Calculated properties

compound  space group  system  theory  mean Fermi velocity [×10⁵ m/s]
tetragonal Li2 Sn5  No. 127  DFT-r2SCAN optimised crystal structure  r2SCAN with spin–orbit coupling  11.7